Compound	Functional	Remark	Result
GeS on CdI2	HSE06 with r2SCAN's spin-orbit shift	-	calculated band gap E$_g$ of CdI$_2$ 3.12 eV; calculated band gap E$_g$ of GeS 2.38 eV
film of GaGeTe(0001) on Ta$_3$N$_5$(001)	r2SCAN+rVV10	-	ideal work of separation 0.448 J/m²; closest atomic contact across the interface 3.12 Å; interface dipole barrier -0.507 eV
film of HfB$_2$(11$\bar{2}$0) on SiO$_2$(110) (I$\bar{4}$2d)	r2SCAN+rVV10	-	closest atomic contact across the interface 1.49 Å
orthorhombic Ag2BaSnSe4(010) deposited on rhombohedral Ba2NF(01-12), coincidence cell 2	r2SCAN+rVV10 with HSE06 band edges	-	valence-band edge of Ag$_2$BaSnSe$_4$ above that of Ba$_2$NF -0.136 eV; conduction-band edge of Ag$_2$BaSnSe$_4$ above that of Ba$_2$NF -1.10 eV
bilayer with PtTe$_2$ on top of Mo$_x$W$_{1-x}$Se$_2$ (x = 0.75)	r2SCAN+rVV10 with HSE06 band edges	this method failed a lab check: barrier for holes	valence-band edge of Mo$_{0.75}$W$_{0.25}$Se$_2$ above that of PtTe$_2$ -0.975 eV
F-43m TiPtGe(100) on Fm-3m SrS(100)	r2SCAN+rVV10 with HSE06 band edges	-	valence-band edge of TiPtGe above that of SrS 2.66 eV; conduction-band edge of TiPtGe above that of SrS 0.744 eV
film of Ta(100) on KCl(100)	r2SCAN+rVV10	this method failed a lab check: work of separation	ideal work of separation 0.375 J/m²
film of CaS(100) on SrMg$_2$Sb$_2$(0001)	r2SCAN+rVV10	-	ideal work of separation 0.790 J/m²; closest atomic contact across the interface 2.56 Å; interface dipole barrier -0.823 eV
Fm-3m TiN(100) on Pmn21 Te2SO7(010)	r2SCAN+rVV10	-	closest atomic contact across the interface 1.99 Å; interface dipole barrier -3.84 eV
film of Nb$_3$B$_4$(001) on SiS$_2$(110), lattice match 2	r2SCAN+rVV10	-	closest atomic contact across the interface 2.42 Å; interface dipole barrier -0.175 eV
film of Zr(0001) on Mo(110)	r2SCAN+rVV10	-	ideal work of separation 4.55 J/m²; closest atomic contact across the interface 2.64 Å; work function of Zr minus that of Mo -0.240 eV
Ag$_2$F(01$\bar{1}$1)/ZnIn$_2$Te$_4$(100)	r2SCAN+rVV10 with HSE06 band edges	this method failed a lab check: a barrier's change between two metals on one substrate	n-type barrier height 1.26 eV; p-type barrier height 0.187 eV
CsCl-type TiCo	DFT-r2SCAN	-	volume per atom 13.3 A^3/atom
MnF$_2$(100)/InSb(110) junction	r2SCAN+rVV10 with HSE06 band edges	-	valence-band edge of MnF$_2$ above that of InSb -2.75 eV; conduction-band edge of MnF$_2$ above that of InSb 1.98 eV
Fm-3m CaTe(100) on I41/amd HfSiO4(110)	r2SCAN+rVV10	-	ideal work of separation 0.498 J/m²; closest atomic contact across the interface 2.42 Å; interface dipole barrier -0.0414 eV
Cmc21 Rb2Se3(010) on P4mm BaTiO3(100)	r2SCAN+rVV10	-	ideal work of separation 0.801 J/m²; closest atomic contact across the interface 2.72 Å; interface dipole barrier -1.93 eV